Computed values

GAM predicts that Zr4W (I4/m) has a cell volume per atom of 21.8 Å³ per atom. HSE06+D3 gives C2HgN2S2 (C2/m) (at 1.5 GPa) a lowest optical-branch frequency at the BZ center (negative for an imaginary mode) of 18.46 cm⁻¹. r2SCAN+D3(BJ) gives Ba6InGaO10 (I-42m) (-1.5% biaxial strain in the (001) plane) a density of electronic states g(E) within roughly 0.4 eV on either side of the Fermi level of 1.034 states/eV per atom, an E(ε) − E(0) of 2.767 meV per atom and an average in-plane normal stress (+ tensile, − compressive) of -1.761 GPa. HSE predicts that InAl5AsSb5 (P3m1) (+3% (11-20) biaxial strain) has a theoretical Eg of 0.81 eV.